HSE06 hybrid DFT predicts that tetragonal GaHfTiZn in I-4m2 has a mean atomic volume of 16.9 Å³/atom. r2SCAN meta-GGA gives tetragonal CdCo2P2 in I4/mmm (remark: without LO-TO splitting) an ω_max(Γ) of 457 cm-1. DD-RSH-CAM gives tetragonal AgInMn2Te4 in I-42m (under biaxial strain of -1.5% in the (001) plane) a theoretical electronic band gap of 2.12 eV. N12 gives tetragonal AlCuTi2 in P4/mmm (constrained to the Ti2AlAg lattice) a net magnetic moment μ of 0.00 μB/atom. PET-OMat-S (machine-learned potential) gives cubic Cl6MoTl2 in Fm-3m a mean atomic volume of 28.5 Å³/atom. CAM-B3LYP+SOC gives monoclinic LaO9Sc5 in Cm (uniaxial [010] strain of -0.8%) a theoretical lowest direct bandgap of 8.168 eV. DFT (PBEsol) predicts that tetragonal HgLi2O4Pb in I-42m has a bulk modulus B of 54 GPa. r2SCAN meta-GGA predicts that CaPbMo2O8 in I-4 has a density of 5.610 g/cm^3, an average nearest-neighbor distance of 1.903 Å, an a-axis length of 5.347 Å, a cell parameter along the c axis of 11.74 Å, an avg. distance from Pb to its 8 NNs of 2.586 Å and an avg. distance from Ca to its 8 NNs of 2.504 Å.